Relaxed structures from a DFT study of an O vacancy near the interface of Al2O3 on cation-terminated In0.5Ga0.5As(001)

They can include metastable forms and reference structures, such as a clean host or a free molecule. Learned potentials proposed many of the starting structures, and made any amorphous part.

A reaction's end (Al58As48Ga28H4In28O97), relaxed in r2SCAN:
263
Lattice="11.849 0 0 0 11.7451 0 0.4268 0.5867 31.418" pbc="T T T"
In 0.467 0.088 0.102
Ga 9.07 3.089 0.117
In 6.481 5.663 0.076
O 7.984 10.594 0.075
In 0.098 5.987 0.242
Ga 2.715 3.287 0.293
Ga 9.249 9.143 0.368
In 6.21 11.711 0.484
Ga 2.954 9.146 0.853
As 4.397 4.715 1.557
As 7.674 1.752 1.679
As 10.268 4.619 1.699
As 7.638 7.512 1.683
As 1.703 1.66 1.829
As 1.633 7.415 1.845
As 10.547 10.681 1.806
As 4.473 10.58 2.025
In 5.972 3.232 3.092
Ga 9.074 0.281 3.19
In 0.054 3.151 3.188
Ga 3.162 6.067 3.245
Ga 8.904 6.096 3.21
In 6.095 8.911 3.264
In 0.086 9.072 3.264
Ga 3.059 0.326 3.387
As 1.723 4.602 4.647
As 7.682 10.508 4.63
As 10.331 1.748 4.735
As 4.501 1.772 4.727
As 7.582 4.611 4.677
As 10.34 7.54 4.672
As 4.416 7.574 4.745
As 1.72 10.497 4.748
In 6.086 0.216 6.134
In 0.134 6.101 6.126
Ga 9.005 9.046 6.131
In 0.095 0.248 6.166
Ga 3.076 3.19 6.168
Ga 8.964 3.193 6.178
In 6.037 6.099 6.178
Ga 3.074 9.059 6.212
As 1.709 1.719 7.627
As 7.629 1.707 7.648
As 4.426 4.648 7.645
As 10.36 4.656 7.617
As 1.695 7.583 7.639
As 7.632 7.603 7.622
As 4.458 10.535 7.634
As 10.348 10.511 7.624
Ga 8.999 0.237 9.099
Ga 3.077 0.255 9.087
In 6.029 3.184 9.111
In 11.947 3.181 9.099
Ga 3.066 6.119 9.09
Ga 9.008 6.137 9.074
In 11.933 9.049 9.101
In 6.03 9.056 9.112
As 1.682 10.541 10.543
As 4.424 1.723 10.572
As 10.362 1.702 10.578
As 1.681 4.687 10.558
As 7.64 4.685 10.55
As 4.436 7.559 10.57
As 10.359 7.568 10.585
As 7.633 10.522 10.575
In 6.068 0.29 12.031
Ga 3.047 3.22 11.992
Ga 9.007 3.221 12.007
Ga 3.023 9.032 11.965
Ga 8.979 9.029 12.027
In 11.956 0.241 12.072
In 6.064 6.132 12.073
In 11.959 6.127 12.091
As 4.408 10.498 13.357
As 1.669 1.816 13.481
As 7.643 1.811 13.49
As 4.425 4.649 13.486
As 1.681 7.644 13.549
As 10.327 10.478 13.496
As 10.371 4.632 13.55
As 7.665 7.583 13.577
Ga 3.087 12.016 14.742
Ga 9.004 0.29 14.883
Ga 3.067 6.122 14.929
In 6 9.135 14.895
In 5.981 3.193 15.009
In 11.944 3.212 15.108
Ga 9.03 6.065 15.062
In 11.821 8.992 15.067
As 1.62 10.709 16.204
As 4.502 1.476 16.333
As 7.467 10.774 16.298
As 4.508 7.564 16.381
As 10.376 1.579 16.496
As 7.655 4.546 16.527
As 1.778 4.718 16.484
As 10.387 7.442 16.681
Ga 2.914 9.064 17.403
Ga 8.768 9.126 17.489
Ga 3.077 2.922 17.625
In 6.431 6.452 17.792
In 0.441 0.493 18.017
Ga 8.889 2.828 17.997
O 1.537 8.018 18.146
In 6.091 0.409 18.276
In 0.505 6.203 18.299
O 7.389 8.177 18.383
O 1.628 2.139 18.585
O 7.856 1.513 18.923
O 4.343 3.351 18.941
H 9.661 3.71 19.014
O 2.83 10.04 19.082
O 8.761 10.188 19.11
O 3.377 6.042 19.508
O 4.345 0.723 19.6
Al 1.371 9.006 19.579
Al 7.236 9.318 19.746
O 5.742 10.272 19.665
O 0.74 4.645 19.763
Al 4.588 4.859 19.782
O 6.081 5.85 19.789
O 11.521 9.361 19.824
O 11.678 11.787 19.952
Al 1.167 2.976 20.068
Al 10.209 10.664 20.115
Al 4.056 10.808 20.139
O 11.81 6.982 20.466
Al 4.391 2.268 20.573
Al 8.031 1.501 20.743
O 11.484 2.526 20.822
O 6.292 2.231 20.896
O 2.283 8.342 20.944
Al 3.117 6.835 20.993
O 9.595 0.514 21.108
O 2.615 2.953 21.089
Al 0.479 5.537 21.247
O 7.218 8.233 21.184
Al 11.031 8.364 21.328
O 4.769 4.05 21.373
Al 6.219 6.738 21.354
O 9.616 9.559 21.395
O 8.587 3.123 21.499
Al 11.448 0.866 21.623
O 3.214 10.641 21.795
Al 10.316 3.312 21.943
Al 6.728 3.715 21.906
O 7.364 11.954 21.917
O 2.144 5.684 21.992
O 4.572 6.954 21.982
O 4.323 1.224 22.173
O 10.983 4.936 22.238
O 1.27 0.947 22.387
Al 3.091 4.103 22.435
O 6.946 5.464 22.357
O 9.923 7.416 22.469
Al 8.52 8.576 22.478
O 0.359 9.076 22.518
Al 2.177 9.271 22.462
Al 6.004 1.113 22.607
Al 9 11.525 22.8
Al 2.894 12.126 22.819
O 10.884 11.469 23.024
O 11.034 2.352 23.255
O 6.535 2.723 23.358
Al 10.298 6.057 23.496
O 1.63 3.771 23.618
O 2.899 8.122 23.631
O 8.573 9.99 23.649
O 4.176 4.776 23.7
Al 1.064 2.084 23.792
Al 3.828 6.584 23.802
O 7.626 7.712 23.817
Al 11.826 10.249 23.81
O 8.857 1.201 23.942
Al 7.283 6.015 24.044
O 1.812 10.358 24.063
O 8.964 5.199 24.241
O 6.191 0.481 24.376
O 2.818 1.304 24.361
O 11.768 6.38 24.459
Al 7.348 1.802 24.597
Al 1.204 5.13 24.739
O 5.305 6.836 24.728
Al 10.336 1.712 24.893
Al 2.421 9.005 25.092
Al 8.196 8.964 25.071
O 12.113 1.483 25.238
Al 5.053 4.663 25.244
O 11.042 9.581 25.236
O 6.814 4.81 25.254
O 2.648 5.969 25.264
O 6.375 9.561 25.384
O 9.493 7.578 25.538
Al 8.549 4.166 25.713
Al 11.421 7.8 25.708
O 10.254 3.388 25.792
Al 3.709 1.476 25.887
Al 5.412 8.18 25.893
Al 6.096 11.242 25.854
O 4.643 3.038 25.965
O 7.845 2.542 26.065
O 1.265 8.34 26.213
O 3.746 8.78 26.212
O 9.774 0.528 26.255
O 1.041 4.343 26.33
O 4.591 11.82 26.543
O 8.612 9.726 26.664
Al 10.302 10.537 26.694
Al 0.755 1.084 26.847
O 4.544 5.373 26.904
Al 2.625 5.14 27.039
Al 9.381 6.675 27.046
O 2.412 1.508 27.133
Al 11.42 3.722 27.108
O 11.148 6.638 27.095
O 6.592 7.476 27.071
O 12.099 11.209 27.069
O 6.97 12.066 27.205
Al 8.484 1.292 27.348
O 8.747 5.056 27.268
Al 2.621 8.121 27.594
Al 4.866 3.675 27.733
O 11.591 2.127 27.893
O 1.916 6.489 28.011
Al 7.614 8.862 27.976
Al 5.62 6.334 28.126
O 3.113 3.834 28.215
O 10.836 9.466 28.22
O 8.885 7.503 28.448
O 4.181 7.558 28.396
O 6.014 9.72 28.369
Al 5.426 12.11 28.357
O 4.926 2.105 28.47
O 8.83 2.664 28.527
O 6.284 4.615 28.461
Al 12.099 6.306 28.501
Al 12.232 10.432 28.618
Al 8.02 4.205 28.728
O 11.739 4.574 28.717
O 1.982 9.548 28.68
Al 3.098 1.969 28.769
O 9.281 12.05 28.777
Al 10.58 1.423 29.223
O 3.718 11.921 29.157
Al 5.209 8.572 29.407
O 8.371 9.537 29.446
Al 9.961 8.534 29.476
O 6.196 7.118 29.747
O 11.791 11.798 29.712
O 11.54 7.29 29.839
Al 3.041 10.486 29.77
Al 8.097 11.203 29.756
O 6.529 12.029 29.831
O 1.751 2.175 29.949
Al 0.629 3.535 29.99
O 8.291 4.679 30.454
O 10.904 2.685 30.563
H 4.124 3.311 30.646
H 9.289 6.563 30.604
O 4.204 9.384 30.57
O 1.505 4.709 31.032
H 9.363 7.122 31.103
O 2.164 10.765 31.267

A reaction's end (Al58As48Ga28H4In28O97), relaxed in r2SCAN:
263
Lattice="11.849 0 0 0 11.7451 0 0.4268 0.5867 31.418" pbc="T T T"
In 0.504 0.133 0.062
Ga 9.13 3.084 0.101
O 7.919 10.628 0.099
In 0.114 5.966 0.247
In 6.156 0.067 0.433
Ga 2.794 3.427 0.39
Ga 9.047 9.343 0.82
Ga 2.938 9.146 0.859
As 4.433 5.005 1.449
As 7.629 1.839 1.652
As 10.246 4.662 1.702
As 1.687 1.722 1.822
As 7.588 7.593 1.79
As 1.578 7.453 1.864
As 10.588 10.836 1.894
As 4.431 10.652 1.989
In 5.867 3.405 2.966
Ga 9.005 0.39 3.226
In 11.884 3.19 3.197
Ga 3.12 6.041 3.219
Ga 8.916 6.146 3.254
In 6.002 9.028 3.325
In 0.074 9.116 3.302
Ga 3.03 0.394 3.381
As 7.535 4.651 4.647
As 4.497 1.863 4.675
As 1.675 4.646 4.676
As 4.351 7.599 4.738
As 10.327 7.597 4.709
As 7.649 10.58 4.657
As 10.301 1.815 4.756
As 1.714 10.553 4.758
In 6.041 0.31 6.129
In 11.921 0.293 6.168
Ga 3.058 3.228 6.154
Ga 8.921 3.26 6.177
In 0.113 6.142 6.158
In 6.009 6.152 6.159
Ga 3.059 9.101 6.219
Ga 8.973 9.1 6.151
As 1.693 1.761 7.626
As 4.408 4.69 7.636
As 10.326 4.701 7.628
As 7.602 7.641 7.624
As 4.44 10.59 7.629
As 10.329 10.557 7.631
As 7.605 1.762 7.655
As 1.681 7.629 7.653
Ga 3.054 0.293 9.089
Ga 8.978 0.283 9.1
In 6.003 3.233 9.116
In 11.927 3.219 9.096
Ga 3.053 6.154 9.09
Ga 8.979 6.178 9.083
In 6.006 9.103 9.108
In 11.914 9.089 9.109
As 1.668 10.574 10.55
As 10.349 1.736 10.58
As 4.408 1.757 10.573
As 1.667 4.718 10.556
As 7.621 4.719 10.561
As 4.425 7.594 10.569
As 10.342 7.602 10.588
As 7.62 10.557 10.573
In 6.053 0.321 12.03
Ga 3.031 3.248 11.993
Ga 8.994 3.25 12.009
Ga 3.01 9.059 11.966
Ga 8.964 9.061 12.03
In 11.941 0.271 12.076
In 6.048 6.167 12.078
In 11.946 6.156 12.089
As 4.401 10.52 13.357
As 1.661 1.838 13.485
As 7.636 1.831 13.491
As 4.415 4.672 13.486
As 10.319 10.501 13.501
As 10.365 4.655 13.551
As 7.659 7.607 13.582
As 1.674 7.664 13.55
Ga 3.08 0.288 14.743
Ga 8.998 0.312 14.888
Ga 3.059 6.139 14.931
In 5.992 9.156 14.898
In 5.973 3.212 15.006
In 11.939 3.232 15.109
Ga 9.025 6.083 15.064
In 11.814 9.008 15.067
As 1.619 10.717 16.206
As 4.508 1.482 16.328
As 7.472 10.78 16.305
As 4.506 7.577 16.38
As 10.378 1.595 16.498
As 7.653 4.555 16.525
As 1.78 4.727 16.488
As 10.392 7.449 16.683
Ga 2.911 9.07 17.405
Ga 8.773 9.128 17.492
Ga 3.083 2.924 17.619
In 6.428 6.459 17.788
In 0.438 0.497 18.015
Ga 8.891 2.837 18.001
O 1.542 8.018 18.154
In 6.102 0.408 18.274
In 0.51 6.202 18.308
O 7.395 8.177 18.385
O 1.636 2.137 18.578
O 7.875 1.506 18.923
O 4.354 3.341 18.936
H 9.655 3.725 19.019
O 2.838 10.034 19.09
O 8.775 10.177 19.12
O 3.387 6.028 19.509
O 4.358 0.71 19.595
Al 1.384 9.001 19.591
O 5.753 10.259 19.674
O 0.755 4.635 19.767
Al 4.602 4.848 19.778
O 6.091 5.843 19.783
Al 7.247 9.31 19.755
O 11.534 9.348 19.843
O 11.692 11.775 19.951
Al 1.18 2.966 20.066
Al 10.224 10.651 20.123
Al 4.071 10.796 20.143
O 11.824 6.969 20.476
Al 4.406 2.257 20.565
Al 8.054 1.481 20.741
O 11.5 2.511 20.82
O 6.312 2.209 20.893
Al 3.129 6.82 20.994
O 2.297 8.328 20.953
O 9.616 0.498 21.115
O 2.63 2.935 21.084
O 7.232 8.217 21.189
Al 0.496 5.521 21.253
Al 11.046 8.352 21.341
O 4.787 4.03 21.366
Al 6.234 6.721 21.351
O 9.627 9.553 21.412
O 8.607 3.102 21.501
Al 11.464 0.853 21.631
O 3.234 10.621 21.803
Al 10.336 3.293 21.948
Al 6.748 3.693 21.902
O 7.383 11.926 21.908
O 2.163 5.666 22
O 4.586 6.932 21.981
O 4.341 1.21 22.162
O 11.003 4.916 22.246
O 6.964 5.443 22.349
O 1.29 0.921 22.384
Al 3.106 4.076 22.432
O 9.936 7.398 22.469
Al 8.532 8.555 22.486
O 0.375 9.053 22.536
Al 2.194 9.252 22.476
Al 6.024 1.093 22.591
Al 9.019 11.489 22.796
Al 2.917 12.113 22.809
O 10.901 11.443 23.035
O 11.055 2.311 23.247
O 6.559 2.698 23.353
Al 10.319 6.043 23.499
O 1.644 3.739 23.613
O 2.924 8.098 23.638
O 4.194 4.742 23.693
O 8.588 9.963 23.665
Al 1.085 2.049 23.796
Al 3.842 6.55 23.792
O 7.638 7.684 23.823
Al 11.844 10.228 23.831
O 8.869 1.164 23.941
Al 7.302 5.984 24.036
O 1.83 10.328 24.081
O 8.987 5.166 24.225
O 6.196 0.454 24.358
O 2.838 1.285 24.352
O 11.795 6.355 24.459
Al 7.36 1.767 24.594
Al 1.225 5.097 24.734
O 5.322 6.793 24.717
Al 10.358 1.651 24.883
Al 8.213 8.933 25.082
Al 2.447 8.976 25.103
O 12.134 1.41 25.232
Al 5.075 4.641 25.238
O 6.84 4.773 25.242
O 2.671 5.932 25.26
O 11.063 9.553 25.258
O 6.389 9.534 25.377
O 9.526 7.542 25.508
Al 8.581 4.112 25.677
Al 11.456 7.773 25.707
O 10.284 3.332 25.765
Al 6.096 11.213 25.83
Al 3.722 1.455 25.881
Al 5.431 8.145 25.871
O 4.664 3.013 25.96
O 7.866 2.501 26.065
O 1.292 8.309 26.222
O 3.773 8.741 26.224
O 1.062 4.306 26.322
O 9.788 12.215 26.251
O 4.596 11.789 26.529
O 8.628 9.673 26.691
Al 10.315 10.488 26.73
Al 0.765 1.027 26.853
O 4.574 5.349 26.906
Al 2.652 5.106 27.032
Al 9.409 6.623 27
O 6.603 7.454 27.047
O 2.423 1.476 27.124
Al 11.443 3.669 27.095
O 11.171 6.621 27.096
O 12.096 11.158 27.111
O 8.808 4.994 27.225
O 6.975 12.026 27.178
Al 8.499 1.221 27.335
Al 2.646 8.089 27.611
Al 4.904 3.648 27.728
O 11.594 2.076 27.88
O 1.945 6.452 28.005
Al 7.631 8.812 27.998
Al 5.656 6.31 28.118
O 3.146 3.802 28.205
O 10.829 9.407 28.286
Al 5.441 12.079 28.34
O 6.348 4.581 28.428
O 8.863 7.433 28.393
O 4.208 7.528 28.425
O 6.064 9.7 28.411
O 4.953 2.075 28.462
O 8.891 2.587 28.518
Al 12.13 6.264 28.493
Al 8.086 4.144 28.67
O 11.77 4.532 28.7
O 1.989 9.514 28.696
Al 12.221 10.388 28.667
Al 3.12 1.949 28.756
O 9.275 11.967 28.777
O 3.738 11.893 29.143
Al 10.554 1.403 29.21
Al 5.229 8.55 29.432
Al 9.96 8.377 29.493
O 8.406 9.426 29.541
O 6.271 7.123 29.703
O 11.768 11.772 29.739
O 11.576 7.255 29.827
Al 3.051 10.467 29.769
Al 8.096 11.116 29.769
O 6.549 11.998 29.807
O 1.764 2.148 29.917
Al 0.67 3.525 29.992
O 8.482 4.691 30.333
O 10.94 2.663 30.561
O 4.21 9.372 30.582
H 4.101 3.308 30.723
H 9.446 7.274 30.811
O 1.52 4.718 31.029
In 7.775 6.65 31.018
H 10.435 9.255 31.077
O 2.159 10.77 31.253

A reaction's end (Al58As48Ga28H4In28O97), relaxed in r2SCAN:
263
Lattice="11.849 0 0 0 11.7451 0 0.4268 0.5867 31.418" pbc="T T T"
In 0.441 0.098 0.055
In 6.493 5.44 0.121
Ga 9.106 3.068 0.186
O 7.457 10.314 0.209
Ga 2.667 3.204 0.294
In 6.014 0.064 0.417
In 10.981 6.931 0.669
Ga 8.854 9.102 0.684
Ga 2.935 9.163 0.902
As 7.629 1.707 1.644
As 4.388 4.594 1.579
As 10.345 4.555 1.703
As 1.665 7.321 1.725
As 10.472 10.617 1.726
As 7.546 7.297 1.751
As 1.687 1.562 1.866
As 4.431 10.605 2.067
In 5.936 3.129 3.122
Ga 9.04 0.254 3.154
In 0.075 3.096 3.184
Ga 3.163 6.073 3.203
In 6.026 8.879 3.238
In 0.118 8.971 3.167
Ga 8.92 5.881 3.251
Ga 2.984 0.244 3.452
As 1.736 4.574 4.625
As 10.322 7.481 4.617
As 7.67 10.445 4.591
As 10.312 1.699 4.718
As 7.52 4.514 4.727
As 4.451 1.7 4.76
As 4.4 7.53 4.765
As 1.63 10.422 4.773
In 6.066 0.139 6.115
In 0.117 6.053 6.084
Ga 8.998 8.983 6.093
In 11.892 0.202 6.178
Ga 8.941 3.113 6.184
Ga 3.052 3.162 6.17
In 6.012 6.058 6.195
Ga 3.025 8.997 6.21
As 7.602 1.629 7.65
As 1.682 1.676 7.621
As 10.345 4.607 7.595
As 1.663 7.515 7.642
As 7.628 7.556 7.614
As 10.313 10.448 7.626
As 4.426 10.476 7.623
As 4.404 4.605 7.66
Ga 3.058 0.213 9.07
Ga 8.975 0.174 9.099
In 6.014 3.13 9.098
In 11.927 3.14 9.086
Ga 3.042 6.071 9.095
Ga 9.003 6.087 9.059
In 6.011 9.005 9.092
In 11.914 8.997 9.091
As 7.63 4.636 10.537
As 1.667 10.494 10.532
As 4.408 1.678 10.567
As 10.344 1.655 10.569
As 1.66 4.637 10.561
As 4.422 7.516 10.567
As 10.344 7.52 10.585
As 7.608 10.466 10.576
In 6.055 0.251 12.021
Ga 3.037 3.178 11.983
Ga 8.998 3.179 11.993
Ga 3.015 8.997 11.953
Ga 8.966 8.983 12.019
In 6.058 6.09 12.055
In 11.951 6.089 12.085
In 11.948 11.947 12.054
As 4.399 10.462 13.355
As 1.662 1.775 13.474
As 7.637 1.771 13.483
As 4.419 4.612 13.477
As 10.363 4.594 13.545
As 1.678 7.607 13.545
As 10.318 10.44 13.485
As 7.658 7.538 13.574
Ga 3.084 11.983 14.734
Ga 3.07 6.091 14.917
In 5.999 9.102 14.882
Ga 9.005 12.002 14.871
In 5.98 3.161 14.994
In 11.819 8.962 15.049
In 11.945 3.179 15.091
Ga 9.027 6.028 15.052
As 1.614 10.68 16.197
As 4.498 1.452 16.328
As 7.468 10.742 16.291
As 4.509 7.537 16.377
As 10.377 1.551 16.487
As 7.65 4.517 16.521
As 1.778 4.69 16.474
As 10.386 7.416 16.674
Ga 2.92 9.046 17.392
Ga 8.775 9.105 17.485
Ga 3.085 2.909 17.617
In 6.443 6.438 17.776
In 0.453 0.486 17.999
Ga 8.898 2.817 17.976
O 1.553 7.995 18.152
In 6.104 0.398 18.252
In 0.502 6.188 18.27
O 7.401 8.157 18.392
O 1.641 2.127 18.593
O 7.862 1.508 18.917
O 4.352 3.343 18.94
H 9.678 3.686 19.002
O 2.837 10.038 19.071
O 8.769 10.174 19.111
O 3.408 6.042 19.496
O 4.367 0.721 19.603
Al 1.381 8.999 19.569
Al 7.243 9.31 19.739
O 5.748 10.256 19.669
O 0.763 4.651 19.765
Al 4.612 4.854 19.77
O 6.108 5.84 19.788
O 11.532 9.356 19.815
O 11.69 11.782 19.942
Al 1.183 2.98 20.065
Al 10.221 10.656 20.102
Al 4.066 10.806 20.126
O 11.83 6.989 20.479
Al 4.404 2.272 20.563
Al 8.053 1.509 20.727
O 11.501 2.531 20.83
O 6.311 2.236 20.899
O 2.31 8.351 20.936
Al 3.142 6.845 20.968
O 9.612 0.52 21.099
O 2.628 2.963 21.093
Al 0.51 5.545 21.245
O 7.236 8.232 21.194
Al 6.237 6.736 21.342
Al 11.051 8.367 21.327
O 4.793 4.058 21.368
O 9.638 9.558 21.398
O 8.608 3.133 21.492
Al 11.464 0.86 21.595
O 3.228 10.664 21.789
Al 10.336 3.323 21.947
Al 6.749 3.728 21.893
O 7.391 11.972 21.918
O 2.178 5.705 21.993
O 4.592 6.974 21.972
O 4.339 1.247 22.173
O 11.015 4.947 22.244
O 1.27 0.96 22.384
Al 3.11 4.109 22.435
O 6.982 5.477 22.356
Al 2.202 9.289 22.447
O 9.944 7.425 22.497
Al 8.538 8.581 22.47
O 0.387 9.09 22.5
Al 6.027 1.147 22.58
Al 9.021 11.547 22.794
Al 2.902 12.158 22.809
O 10.898 11.48 23.013
O 11.035 2.385 23.278
O 6.571 2.748 23.355
Al 10.348 6.058 23.507
O 1.636 3.795 23.622
O 2.911 8.141 23.629
O 8.579 10.003 23.641
O 4.191 4.801 23.684
Al 1.054 2.107 23.786
Al 3.818 6.594 23.752
Al 11.855 10.264 23.782
O 7.648 7.72 23.85
O 8.881 1.198 23.97
Al 7.37 5.999 24.029
O 1.833 10.38 24.052
O 6.208 0.499 24.339
O 2.815 1.362 24.34
O 9.013 5.199 24.263
O 11.793 6.394 24.498
Al 7.37 1.818 24.593
O 5.276 6.824 24.73
Al 1.222 5.131 24.764
Al 10.346 1.744 24.925
Al 2.432 9.032 25.087
Al 8.26 8.978 25.052
O 11.068 9.578 25.198
O 12.12 1.517 25.25
Al 5.056 4.797 25.25
O 6.842 4.861 25.278
O 2.673 5.969 25.279
O 6.393 9.584 25.48
O 9.526 7.575 25.598
O 10.259 3.408 25.823
Al 8.557 4.158 25.751
Al 11.477 7.814 25.763
Al 6.038 11.296 25.803
Al 3.686 1.588 25.866
Al 5.4 8.173 25.854
O 4.621 3.161 25.966
O 7.84 2.528 26.09
O 1.309 8.367 26.233
O 3.777 8.83 26.19
O 9.782 0.523 26.295
O 1.046 4.381 26.367
O 4.561 11.915 26.496
Al 10.4 10.563 26.64
O 8.671 9.751 26.652
Al 0.766 1.141 26.87
O 4.557 5.495 26.961
O 12.178 11.24 27.02
O 2.416 1.617 27.127
Al 2.628 5.202 27.064
Al 9.468 6.627 27.074
O 6.585 7.519 27.069
Al 11.433 3.726 27.154
O 11.219 6.652 27.176
O 6.911 12.028 27.187
O 8.792 5.044 27.323
Al 8.45 1.199 27.399
Al 2.704 8.21 27.638
Al 4.87 3.778 27.726
Al 7.707 8.749 27.769
O 11.526 2.111 27.892
O 10.961 9.442 28.048
O 1.998 6.572 28.075
O 3.13 3.915 28.237
Al 5.642 6.378 28.185
Al 5.441 0.565 28.351
O 6.334 4.641 28.434
O 8.895 7.6 28.405
O 4.351 7.817 28.413
O 4.935 2.228 28.468
O 8.839 2.589 28.548
Al 12.189 6.273 28.617
Al 0.447 10.478 28.585
O 2.073 9.631 28.668
Al 3.095 2.057 28.778
Al 8.046 4.156 28.765
O 11.781 4.554 28.755
O 9.133 11.921 28.857
O 6.809 9.579 29.011
O 3.774 11.981 29.1
Al 10.461 1.391 29.221
Al 10.208 8.422 29.258
Al 5.428 8.572 29.622
O 11.734 11.809 29.653
O 6.178 6.982 29.837
O 11.416 7.271 29.816
Al 3.148 10.55 29.782
Al 7.968 10.89 29.836
O 6.513 12.062 29.777
O 1.703 2.11 29.884
Al 0.615 3.503 30.07
O 9.302 9.53 30.213
H 0.495 9.306 30.397
O 8.338 4.661 30.467
O 10.864 2.634 30.571
O 4.343 9.501 30.596
H 11.861 9.851 30.575
H 4.104 3.103 30.719
O 1.529 4.548 31.109
O 2.245 10.842 31.247
